{"compound": "GaAs", "system": "Wᵢ, charge +3, spin 3/2, about Td symmetry, nucleus: As with 4 Ga at 2.37 to 2.47 Å, 5.06 Å from the atom with the most spin, mean of 4 alike", "method": "HSE", "⁷⁵As nuclear quadrupole coupling constant [MHz]": 79.0, "electric field gradient asymmetry parameter": 0.00, "atomic spin population (Voronoi partitioning) [electrons]": 0.016, "s-projected spin magnetization within the atom's PAW sphere [electrons]": 0.001, "local p-channel spin population (PAW-sphere projection) [electrons]": 0.009}
{"compound": "α-quartz SiO₂", "system": "S_{O}-As_{Si} associate, charge 0, spin 1/2, about C1 symmetry, nucleus: As with 3 O at 1.75 to 1.79 Å and 1 S at 2.34 Å, part of the defect, 2.34 Å from the atom with the most spin", "method": "HSE", "⁷⁵As nuclear quadrupole coupling constant [MHz]": -111, "electric field gradient asymmetry parameter": 0.75, "atomic spin population (Voronoi partitioning) [electrons]": 0.275, "s-projected spin magnetization within the atom's PAW sphere [electrons]": 0.134, "local p-channel spin population (PAW-sphere projection) [electrons]": 0.052, "atomic d spin population ρ_d (PAW sphere) [electrons]": 0.013}
{"compound": "cubic diamond (C)", "system": "Cᵢ-As_{C} associate, charge +2, spin 1/2, about Cs symmetry, nucleus: As with 4 C at 1.78 to 1.82 Å, part of the defect, 2.35 Å from the atom with the most spin", "method": "DD-PBE0 on HSE06 geometries", "⁷⁵As nuclear quadrupole coupling constant [MHz]": 43.4, "atomic spin population (Voronoi partitioning) [electrons]": 0.018}